compound & space group & method & result \\
\hline
WYBa$_{2}$O$_{6}$ & C2/m, #12 & r²SCAN+U & average Bader volume of Ba 22.8 Å3; average Bader volume of Y 11.8 Å3; average Bader volume of W 9.5 Å3; average Bader volume of O 13.8 Å3 \\
GaAuCuMg & F$\bar{4}$3m, #216 & DFT (r2SCAN) & average Bader volume of Mg 5.4 Å3; average Bader volume of Cu 15.9 Å3; average Bader volume of Au 25.1 Å3; average Bader volume of Ga 15.2 Å3 \\
NiTiSnS3 & P21/m & DFT (r2SCAN) & average Bader volume of Ni 11.1 Å3; average Bader volume of Ti 9.0 Å3; average Bader volume of Sn 23.6 Å3; average Bader volume of S 23.4 Å3 \\
PaBa$_{2}$Cs$_{3}$Te$_{6}$ & C2/m, #12 & r²SCAN+rVV10 & average Bader volume of Cs 42.1 Å3; average Bader volume of Ba 30.0 Å3; average Bader volume of Pa 22.6 Å3; average Bader volume of Te 54.6 Å3 \\
MgHF3 & P21/m & r²SCAN+rVV10 & average Bader volume of Mg 4.6 Å3; average Bader volume of H 0.8 Å3; average Bader volume of F 15.0 Å3 \\
Zn4AsPI2 & I-4 & r²SCAN+rVV10 & average Bader volume of Zn 16.8 Å3; average Bader volume of As 29.9 Å3; average Bader volume of P 27.5 Å3; average Bader volume of I 41.6 Å3 \\
LaCu4P3 & P4/mmm & DFT (r2SCAN) & average Bader volume of La 21.1 Å3; average Bader volume of Cu 12.1 Å3; average Bader volume of P 19.0 Å3 \\
CoCu$_{3}$Cs$_{2}$F$_{10}$ & P$\bar{1}$, #2 & r²SCAN+U & average Bader volume of Cs 33.8 Å3; average Bader volume of Cu 10.2 Å3; average Bader volume of Co 9.0 Å3; average Bader volume of F 14.0 Å3 \\
HfMn4Al & F-43m & DFT (r2SCAN) & average Bader volume of Hf 14.7 Å3; average Bader volume of Mn 14.5 Å3; average Bader volume of Al 13.5 Å3 \\
CuYSrTeSe$_{2}$ & Cmcm, #63 & r²SCAN+rVV10 & average Bader volume of Sr 19.9 Å3; average Bader volume of Y 15.3 Å3; average Bader volume of Cu 15.0 Å3; average Bader volume of Te 39.0 Å3; average Bader volume of Se 35.1 Å3 \\
InAu$_{2}$Mg$_{8}$ & Imm2, #44 & DFT (r2SCAN) & average Bader volume of Mg 8.1 Å3; average Bader volume of Au 53.7 Å3; average Bader volume of In 53.8 Å3 \\
CsRb3K2I6 & C2/m & r²SCAN+rVV10 & average Bader volume of Cs 40.3 Å3; average Bader volume of Rb 30.9 Å3; average Bader volume of K 24.1 Å3; average Bader volume of I 64.4 Å3 \\